First-principles data

monoclinic V₂TaN₃ [C2/m] | DFT-r2SCAN | calculated smallest valence-to-conduction band separation at the same k-point: 0.29 eV
alpha-aluminium oxide [R3̄c], temperature: 900 | Boltzmann equation in r2SCAN | Tr(κL)/3 at 900 K from DFT (r2SCAN) and the Boltzmann transport equation: 10.41 W m-1 K-1 | lattice thermal conductivity along the least conductive direction at 900 K (BTE, r2SCAN): 10.21 W m-1 K-1 | ratio of maximum to minimum directional lattice thermal conductivity at 900 K from the Boltzmann transport equation with the r2SCAN functional: 1.06 | mean relative spectral width of the phonon modes at 900 K from Boltzmann transport theory at the r²SCAN level: 2.87 % | r2SCAN BTE coherent share of κ_lat at 900 K: 13.23 %
rhombohedral Ge₂Te₃ [R3̄] | rev-vdW-DF2 | E_f: 0.02 eV atom⁻¹
cubic InMgNa₂ [F4̄3m] | DFT-r2SCAN | volume: 25.2 Å^3/atom